Computed values

[PBEsol] HgZn4S3Te2 (Cm): lowest optical phonon at the zone centre (negative if imaginary) = 29.86 cm⁻¹
[PBEsol] ScInGaN3 (P3m1), Cd substituting for Sc (site 2 of 2), 1 in 6: substitution energy = 5.75 eV